Calculated properties

* Hg$_{2}$MgSeTe$_{2}$ (Cm, No. 8): r2SCAN+rVV10 average volume per atom 32.1 Å3/atom
* AuClI$_{2}$Na$_{4}$ (P2/m, No. 10): DFT-r2SCAN computed electronic band gap 2.75 eV
* RbCrS2 (R3m), +1% biaxial strain in the (10-10) plane: MS-PBEl average volume per atom 22.6 Å3/atom
* SSeSi (Ima2, No. 46): HSE06+D3(BJ) computed electronic band gap 3.24 eV
* Na$_{2}$RbSe$_{4}$Ta (I$\bar{4}$2m, No. 121): r2SCAN+D3(BJ) hole effective mass (harmonic mean over directions) 1.071 m₀
* ScZrIr2 (Fm-3m): DFT-PBEsol frequency of the lowest Γ-point optical mode (negative values denote imaginary frequencies) 92.71 cm⁻¹
* AsIn$_{3}$P$_{2}$ (Imm2, No. 44): PET-MAD-S 1.6 (machine-learned potential) B$_{0}$ 61 GPa
* RbNaTl2Si2 (P4mm): DFT (LDA) (remark: doubtful) electronic density of states near the Fermi level (within about 0.2 eV) 0.290 states/eV per atom
* AsMg$_{5}$P$_{7}$ (Cm, No. 8): DFT (LDA) computed electronic band gap 0.26 eV
* C$_{4}$KN$_{4}$Na$_{3}$ (Fmm2, No. 42): MS2 (remark: doubtful: it includes the strain energy of another functional's geometry) mixing enthalpy with respect to Pmmn NaCN and Pmmn KCN 9.955 meV atom⁻¹
* AuAg2In (I4/mmm): DFT-PBEsol C$_{13}$ 100.9 GPa, C$_{33}$ 135.7 GPa, C$_{44}$ 38.29 GPa, ν$_{VRH}$ 0.392
* BaNi$_{4}$Si$_{4}$Sr$_{3}$ (I4mm, No. 107): DFT (LDA) electronic density of states near the Fermi level (within about 0.4 eV) 0.690 states/eV per atom